First-principles data

Compound & Symmetry & Case & Theory & Result \\
\hline
Sr$_2$SeBr$_2$ & R-3m & atomically thin sheet, 3 monolayers & PBEsol+D3(BJ)+SOC & ionization potential (IP) 6.6 eV \\
Ag12In3Sn & Fmmm & neutral Ag vacancy (next to 8 Ag and 4 In), 32-atom cell, from the pure elements & PBEsol & defect formation enthalpy ΔH$_f$ 0.7 eV \\